First-principles data

AuZn2Bi (space group P4/mmm)
functional: r2SCAN+rVV10
formation enthalpy: -0.10 eV atom⁻¹

K3Ca2Ni4Fe2O16 (space group P-3m1)
functional: DFT (r2SCAN)
formation enthalpy: -1.57 eV atom⁻¹

Y2MnFeO6 (space group P21/c)
functional: DFT (r2SCAN)
formation enthalpy: -2.92 eV atom⁻¹

Ba2Cu2Se3 (space group P4212)
functional: DFT (r2SCAN)
formation enthalpy: -1.39 eV atom⁻¹

AlRhZrO5 (space group P21/c)
functional: DFT (r2SCAN)
formation enthalpy: -2.67 eV atom⁻¹

Co3NiSn2 (space group P-3)
functional: DFT (r2SCAN)
formation enthalpy: 0.02 eV atom⁻¹

CsRb2NaGe2Si2 (space group Pnma)
functional: DFT (r2SCAN)
formation enthalpy: -0.20 eV atom⁻¹

InAlN2 (space group Pna21)
functional: hybrid DFT (HSE06)
formation enthalpy: -0.70 eV atom⁻¹